Calculated properties

Calculations on Ni₃PdPt₄Bi₈ in P3̄m1, No. 164 with r2SCAN meta-GGA yield an electronic density of states near the Fermi level (within about 0.4 eV) of 0.527 states/eV per atom.
With DFT (PBEsol), we obtain for PtPdNi₆Si₄ in Pm, No. 6 an electronic density of states near the Fermi level (within about 0.4 eV) of 0.363 states/eV per atom.
Calculations on Cr₅Al₂CN₂ in R3̄m, No. 166 (ISPIN = 1) with r2SCAN meta-GGA yield an electronic density of states near the Fermi level (within about 0.4 eV) of 1.071 states/eV per atom and an E − E(FM start) of 404.0 meV per Cr atom.
Calculations on NiZn₂O₄ in Imma, No. 74 (ε_biax = -2.25% in the (010) plane) with MS-PBEl (remark: doubtful: the average over energy may be far from the value at the Fermi level itself, and can even change the other way) yield an electronic density of states near the Fermi level (within about 0.4 eV) of 0.323 states/eV per atom.
With r2SCAN meta-GGA, we obtain for HfZr₂NbO₈ in I4/mmm, No. 139 (remark: doubtful: a missing or small moment may come from starting with too little spin, or none) an electronic density of states near the Fermi level (within about 0.4 eV) of 0.399 states/eV per atom.
With revTPSS, we obtain for AuSnSb in F4̄3m, No. 216 (remark: doubtful) an electronic density of states near the Fermi level (within about 0.4 eV) of 0.346 states/eV per atom.
Calculations on TaNiPd in Pmmn, No. 59 with r2SCAN meta-GGA yield an electronic density of states near the Fermi level (within about 0.4 eV) of 0.468 states/eV per atom.
With DFT-LDA, we obtain for Cr₃MnSe₈ in R3̄m, No. 166 an electronic density of states near the Fermi level (within about 0.4 eV) of 0.622 states/eV per atom, a spin polarisation in the vicinity of the Fermi level of 59.20 % and a largest local magnetic moment (spin contribution) of 2.828 Bohr magnetons.